Simulation summary

LAK on r²SCAN geometries run on amorphous oxide of In and Ga in the atomic ratio 1:2, O atom (bonded to 1 In and 2 Ga; to 3 Ga without the defect; 3.64 Å from the defect) at interstitial H (charge -1; as a hydroxyl; nearest metals Ga at 2.4 Å, In at 2.6 Å, Ga at 2.7 Å, Ga at 2.8 Å and Ga at 3.1 Å) (remark: such values missed their lab check; a learned potential made the glass; metals trap two of the electrons, and in HSE06 such forms are almost never as stable as charge +1; includes a lasting rearrangement of the glass) finished: quadrupole coupling C_Q of ¹⁷O = -4.37 MHz
r²SCAN-D4//ωB97X-D3(BJ) run on gas-phase dissociative ionization e⁻ + MnCp(CO)2(NCMe) → MnCp(CO)(NCMe)⁺ + CO + 2 e⁻, NCMe: acetonitrile (remark: not checked against measurements; a ground state's spin is unsure) finished: thermochemical threshold energy at 0 K = 8.14 eV
r²SCAN+rVV10//rev-vdW-DF2 run on SiCl2F2* → SiCl2F* + F* on Ru/Si-terminated CsCl-type RuSi(110) with 12.3 F/nm² preadsorbed, 0.97 nm² cell (remark: the same calculation in rev-vdW-DF2 missed its lab check on clean surfaces' barriers; the surface itself rearranges; the layer rearranges into a lower form than its reference; the layer has a lower arrangement that the search missed; counts from the reactant's rearranged layer; may include a further rebuilding of the surface; only an estimate, as no saddle converged) finished: activation barrier from the adsorbed reactant = 2.17 eV
r²SCAN with HSE06 band edges run on orthorhombic ZrPbO3, Mn in an interstitial position, with the pure elements as reservoirs (remark: a lower state may be missing; not checked against measurements) finished: formation energy with Fermi level in mid gap = -0.80 eV, most stable charge with Fermi level in mid gap = 3 e
r²SCAN + T-matrix run on 3C-SiC, Br replacing C, charge +3 (remark: not checked against measurements; the defect's scattering is probably a little low; a charged defect's resonance can depend on the cell's size) finished: lowest resonant phonon-scattering frequency (sharp or broad, from the scattering phase shifts) = 5.1 THz
ωB97X-D3(BJ) run on gaseous Mo(CH2CHCH2)3(CH3) finished: dipole moment = 1.16 D
r²SCAN-D4//ωB97X-D3(BJ) run on the gas-phase oxidative addition NiCl2 + SiHCl3 → NiH(SiCl3)Cl2 (remark: the same calculation in ωB97M-V missed its lab check on activation energies; the saddle lies below the product; part of the path wasn't followed, so the barrier may be higher; a far lower saddle may exist) finished: transition-state enthalpy at 298 K (relative to the separated reactants, triplet path) = 161.6 kJ/mol
r²SCAN+rVV10//rev-vdW-DF2 run on the reaction Ni(acac)2* → Ni(CH3C(O)CC(CH3)O)(acac)* + H* on Al/Ni-terminated NiAl(110) precovered with 4.9 C2H5 per nm², 1.64 nm² cell, acac: acetylacetonate (remark: the same calculation in rev-vdW-DF2 missed its lab check on clean surfaces' barriers) finished: activation barrier from the adsorbed reactant = 1.92 eV, energy of the transition state relative to the gas-phase reactant = 1.11 eV
rev-vdW-DF2 run on inward diffusion of F at the Si-terminated tetragonal MoSi2(112) surface, the most weakly bound atom of an adsorbed layer of 4.8 F atoms/nm² (4 per cell), with the others left on the surface, from its most stable site on the surface to that up to 2.15 Å deep (remark: not checked against measurements; the highest saddle may be that of a move along the surface; the saddle leads to a state with a displaced host atom) finished: overall barrier (without zero-point energy) = 4.75 eV, zero-point correction to the barrier = -0.02 eV
r²SCAN on HSE06 geometries run on alpha-Al2O3 in No. 167, Zn–C complex (Zn_Al–C_Al), charge +1, spin 1/2, about C1 symmetry, nucleus: O with 2 Al at 1.83 to 1.91 Å and 1 Zn at 1.94 Å, with the most spin finished: quadrupole coupling eQVzz/h of ¹⁷O = -11.2 MHz, net spin on the atom (in its Voronoi cell) = 0.676 electrons
r2SCAN run on InN (space group P6_3mc) doped with 4.5×10²⁰ cm⁻³ of Ge replacing 1.39% of the In atoms, periodic array of neutral dopants, at the undoped r2SCAN lattice, no spin-orbit coupling (remark: not checked against measurements) finished: number of free electrons per dopant = 1
r²SCAN+rVV10 run on Ir(111), with a quarter layer of O in fcc hollows (2×2), Cl atom (bonded to Ir of the surface) of reacted GaCl3 (split into Cl2Ga (on Ir) and Cl (on Ir)), coverage 0.98 per nm² (remark: other products may be lower) finished: bond length Cl-Ir (to the surface) = 2.30 Å, height above the adsorbate-free surface's top heavy atom = 1.1 Å